Calculated properties

the asymmetric 27.8° grain boundary (2 -8 7)/(-10 4 1) (Σ13) in fcc Cu was studied in r2SCAN + Landauer transport (remark: this method missed its lab check), where its resistance–area product (RA) equals 0.175 fΩ m², its 1 − T̄ for electrons incident from the (2 8̄ 7) grain (T̄ = mean transmission probability) equals 17.5 %, its 1 − T̄ for electrons incident from the (1̄0 4 1) grain (T̄ = mean transmission probability) equals 16.2 % and its areal Landauer conductance equals 0.9609 ×10¹⁵ S/m².